DFT results

crystal	case	theory	remark	⁷¹Ga NMR quadrupolar coupling parameter C_Q [MHz]
amorphous InGaZnO4 cooled from the melt at 3 K/ps	Ga atom (bonded to 4 O; 2.86 Å from the defect) at interstitial H (charge -1; as a hydroxyl; nearest metals Ga at 2.3 Å, Ga at 2.5 Å, In at 2.7 Å, In at 2.9 Å and Ga at 2.9 Å)	LAK on r²SCAN geometries	such values missed their lab check; a learned potential made the glass; it may ionize in a larger cell; metals trap two of the electrons, and in HSE06 such forms are almost never as stable as charge +1; includes a lasting rearrangement of the glass	21.7